## P21/c-Hf0.5Zr0.5O2, in-plane lattice fixed to the polar phase's (111) plane at +2% biaxial strain, most stable orientation of this phase, one Hf16Zr16O64 special quasirandom structure
r2SCAN+rVV10 results
effective coordination number of Hf: 6.7
mean bond length of Hf: 2.127 Å
effective coordination number of Zr: 6.7
mean bond length of Zr: 2.139 Å
effective coordination number of O: 3.4
mean bond length of O: 2.130 Å

## polar orthorhombic (Pca21) HfO2, (011) film at +2% biaxial strain
r2SCAN+rVV10 results
effective coordination number of Hf: 6.7
mean bond length of Hf: 2.141 Å
effective coordination number of O: 3.4
mean bond length of O: 2.141 Å

## polar orthorhombic (Pca21) HfO2 with N on 9.38% of the anion sites and compensating vacancies on 4.69% of the O sites, stress-free, Hf32O55N6 cell
r2SCAN+rVV10 results
effective coordination number of Hf: 6.5
mean bond length of Hf: 2.131 Å
effective coordination number of O: 3.4
mean bond length of O: 2.129 Å
effective coordination number of N: 3.9
mean bond length of N: 2.140 Å